Calculated properties

Q: What does ωB97M-V//ωB97X-D3(BJ) give for the fragmentation of gaseous Si$_{2}$Br$_{6}$⁺ to SiBr$_{3}$SiBr$_{2}$⁺ and a neutral Br atom (parent molecule: hexabromodisilane) (remark: not checked against measurements)?
A: The dissociation energy at 0 K is 1.66 eV.

Q: What does r2SCAN give for the nitrogen-on-oxygen substitutional defect in InGaZnO$_{4}$ (amorphous, 3 K/ps cooling) (first shell of the O site before the defect is introduced: Ga at 1.85 Å, Zn at 2.03, 2.07 and 2.09 Å) (remark: a learned potential made the glass; not checked against measurements, and a related check on crystals missed; the RPA puts such levels lower in energy; one site in one model)?
A: The transition level below conduction band (+1/-1) is 0.67 eV.

Q: What does transition-state theory on HSE06-D3(BJ)//r2SCAN+rVV10 give for bis(ethylbenzene)molybdenum adsorbed on a full inhibitor layer of trimethoxy(propyl)silane (bound by Si(nPr)(OMe)3 + H* → SiC5H13O2* + CH4O; 2.8 per nm²) on non-crystalline SiO$_{2}$ with 4.1 surface OH groups per square nanometer (A = 1.45 nm², P = 10 Pa) (remark: not checked against measurements; one patch of a glass that a learned potential made; the slab has a lower form; with estimated vibrations)?
A: The log10 of the equilibrium fractional coverage by the intact molecule, ignoring reactions (250 °C) is -8.4.

Q: What does r2SCAN+rVV10 give for the reaction O-[C3H9Si]* + AlMe2(OiPr) → O-AlMe(OiPr)* + [C3H9Si]Me (AlMe2(OiPr) = isopropoxodimethylaluminium) at a full inhibitor layer of (dimethylamino)trimethylsilane (bound by SiMe3(NMe2) + H* → SiC3H9* + C2H7N; 2.7 per nm²), less one molecule per cell, on non-crystalline Al$_{2}$O$_{3}$ with 7.2 surface OH groups per square nanometer (1.11 nm² supercell) (remark: not checked against measurements; one patch of a glass that a learned potential made; the slab has a lower form)?
A: The reaction energy (from the separated reactants to the adsorbed products) is -1.09 eV and the reaction energy (from the separated reactants to the separated products) is -0.58 eV.

Q: What does r2SCAN-D4//ωB97X-D3(BJ) give for gaseous P(OMe) (name: methoxophosphorus) (remark: the singlet is spin-contaminated, so the true gap is probably about twice this)?
A: The electronic energy of the singlet relative to the triplet is 0.25 eV.

Q: What does r2SCAN give for interstitial B in monoclinic hafnium(IV) oxide (P2$_{1}$/c) (energetically preferred configuration in each charge state) (remark: not checked against measurements)?
A: The relaxation volume (charge +3, Fermi level at the valence band top) is 5.6 Å³, the relaxation volume (charge +3, Fermi level at the conduction band bottom) is 8.2 Å³, the slope of the formation energy with tensile biaxial strain in the (001) plane (charge +3, Fermi level at the valence band top) is -10 meV/% and the slope of the formation energy with tensile strain under uniaxial stress along [100] (charge +3, Fermi level at the valence band top) is 89 meV/%.

Q: What does HSE06 on r2SCAN geometries give for an O atom (bonded to 3 In and 1 Zn at 2.01 to 2.27 Å) in amorphous In-Ga-Zn-O (In:Ga:Zn = 2:1:1) (pristine, quenched model 4) (remark: such values missed their lab check; a learned potential made the glass)?
A: The quadrupole coupling C_Q of ¹⁷O is 1.31 MHz.

Task: estimate the B2GP-PLYP-D3(BJ)//ωB97X-D3(BJ) result for the gas-phase dissociative ionization e⁻ + SeEtCl → SeCl + C2H5⁺ + 2 e⁻ (remark: not checked against measurements).
Answer: thermochemical threshold energy at 0 K 10.63 eV

Q: What does r2SCAN give for polar orthorhombic (Pca21) HfO2 with Si on 6.25% of the cation sites and uncompensated vacancies on 3.12% of the O sites (stress-free, one quasi-random Hf30Si2O62 cell, uniform polarization reversal with oxygen crossing the cation planes, through Pbcm) (remark: the same calculation in r2SCAN+rVV10 missed its lab check; real films switch at far lower fields)?
A: The intrinsic coercive field from the path's steepest slope (forward) is 36.7 MV/cm and the intrinsic coercive field from the path's steepest slope (backward) is 24.7 MV/cm.

Q: What does r2SCAN+rVV10 give for a free-standing (10-10) film of 8 cation layers cut from wurtzite (P63mc) ZnO (bare) (remark: not checked against measurements)?
A: The mean cation Bader charge in cation layer 1 (counted from the surface, mean of both faces) is 1.24 e, the mean cation Bader charge in cation layer 2 (counted from the surface, mean of both faces) is 1.26 e, the mean cation Bader charge in cation layer 3 (counted from the surface, mean of both faces) is 1.27 e and the mean cation Bader charge in cation layer 4 (counted from the surface, mean of both faces) is 1.27 e.

Task: estimate the a collision-limit estimate on r2SCAN-D4//PBE0-D3(BJ) result for the gas-phase reaction WO2(NMe2)2 → WO2(NMe2) + NMe2 (remark: not checked against measurements).
Answer: log10 of an upper bound on the high-pressure rate constant in s⁻¹ (200 °C) -18.7, log10 of an upper bound on the high-pressure rate constant in s⁻¹ (300 °C) -11.9 and log10 of an upper bound on the high-pressure rate constant in s⁻¹ (400 °C) -7.2

Q: What does r2SCAN give for a freestanding 0.75-nm-thick (100)-oriented thin film of RuAl (ruthenium monoaluminide) (Pm$\bar{3}$m) (5-atomic-layer slab, Al termination on both surfaces, ordered F overlayer adsorbed on the upper one at a coverage of 5.6 atoms/nm²)?
A: The density of states at the Fermi level (per atom of the conductor) is 0.365 states/(eV atom).

Task: estimate the optB86b-vdW on r2SCAN geometries result for Ga on Si's site in TiSi2 (Fddd) (rich limits set by the pure elements or spontaneous vacancies, ignoring other compounds) (remark: not checked against measurements).
Answer: solution energy (Ti-rich, Ga from bulk Ga) -0.32 eV and solution energy (Si-rich, Ga from bulk Ga) 0.51 eV

Task: estimate the r2SCAN result for P substituting for Sr in tausonite (strontium titanium trioxide).
Answer: distance from the P atom to its nearest neighbour, O (charge +3) 1.50 Å, displacement of the P atom from the lattice site (charge +3) 1.08 Å, distance from the P atom to its nearest neighbour, O (charge +1) 1.66 Å and displacement of the P atom from the lattice site (charge +1) 1.00 Å

Q: What does optB88-vdW//rev-vdW-DF2 give for the reaction Mo((CH3)3CN)2(N(CH3)2)(NH2)* → Mo((CH3)3CN)2(NH2)* + N(CH3)2* on Mo/N-terminated β-Mo2N(001) (remark: the same calculation in rev-vdW-DF2 missed its lab check; the program warned about an electronic state)?
A: The activation barrier from the adsorbed reactant is 1.20 eV.

Task: estimate the B3LYP-D4/C-PCM result for the first intermediate in the aqueous cleavage of the Si-O bond of Si(OSiH3)2(OH)-OSiH3 (a cluster model of SiO2) by H3PO4 with H3O⁺ (3 further explicit waters, etchant at 1 mol/L, its parts already together, associative path; at this point: adduct).
Answer: Si-O distance (bond to the leaving group) 1.650 Å

Task: estimate the RPBE-D3//r2SCAN+rVV10 result for MoF$_{6}$ adsorbed on the clean α-MoO$_{3}$(010) surface (undissociated, 0.77 molecules/nm²) (remark: not checked against measurements).
Answer: adsorption energy (negative if bound) -0.28 eV

Task: estimate the RPBE//rev-vdW-DF2 result for atomic Cl adlayer on Rh(111) (surface cell area 1.01 nm²).
Answer: mean formation energy per adsorbate (1.0 per nm², against Cl2(g)) -1.66 eV, mean formation energy per adsorbate (3.0 per nm², against Cl2(g)) -1.65 eV, mean formation energy per adsorbate (4.0 per nm², against Cl2(g)) -1.65 eV, mean formation energy per adsorbate (6.0 per nm², against Cl2(g)) -1.51 eV, mean formation energy per adsorbate (7.0 per nm², against Cl2(g)) -1.45 eV and mean formation energy per adsorbate (7.9 per nm², against Cl2(g)) -1.33 eV

Q: What does r2SCAN + spin-orbit coupling give for Li$_{2}$RhGa (F$\bar{4}$3m) (remark: not checked against measurements)?
A: The squared Drude plasma energy is 44.0 eV².

Q: What does r2SCAN+rVV10 give for a free-standing (11-20) film of 7 cation layers cut from wurtzite (P63mc) GaN (bare) (remark: not checked against measurements)?
A: The mean bond length in cation layer 1 (counted from the surface, mean of both faces) is 1.869 Å, the mean bond length in cation layer 2 (counted from the surface, mean of both faces) is 1.945 Å, the mean bond length in cation layer 3 (counted from the surface, mean of both faces) is 1.954 Å and the mean bond length in cation layer 4 (counted from the surface, mean of both faces) is 1.947 Å.

Q: What does rev-vdW-DF2 give for atomic oxygen on Cu(110) (O at 1.8 at./nm², strongest binding site)?
A: The largest displacement of a host atom is 0.13 Å and the strain energy of the host lattice is 0.11 eV.

Q: What does r2SCAN-D4//ωB97X-D3(BJ) give for the gas-phase dissociative electron attachment e⁻ + BH2Me → BHMe⁻ + H (remark: not checked against measurements)?
A: The thermochemical threshold energy at 0 K is 4.40 eV.

Task: estimate the r2SCAN+rVV10 result for the ligand transfer F* + BCl3 → Cl* + BFCl2, which hands Cl to a top Hf atom (originally bonded to 6 F) on HfF$_{4}$(100) surface (1.52 nm² surface cell).
Answer: length of the new Cl-Hf bond in the product 2.30 Å

Task: estimate the DD-RSH-CAM result for interstitial W in ordered Hf$_{0.5}$Zr$_{0.5}$O$_{2}$ (Cmmm).
Answer: distance from the W atom to its nearest neighbour, O (charge +6) 1.86 Å, distance from the W atom to its nearest neighbour, O (charge +5) 1.88 Å, distance from the W atom to its nearest neighbour, O (charge +4) 2.00 Å, distance from the W atom to its nearest neighbour, O (charge +3) 2.02 Å, distance from the W atom to its nearest neighbour, O (charge +2) 2.06 Å and distance from the W atom to its nearest neighbour, O (charge +1) 2.13 Å